First-principles data

Compound & Case & Theory & Remark & Energy of the heaped or upright form less the flat-lying form [eV] \\
\hline
6-atom iridium cluster on the (0001) surface of cobalt & adsorption only, no surface reaction & r2SCAN+rVV10 & this method missed its lab check; a larger cell may hold a lower, longer shape & 1.52 \\
a 4-atom Pt cluster on bare ZrN(100) & unreacted with the surface & r2SCAN+rVV10 & this method missed its lab check & 0.59 \\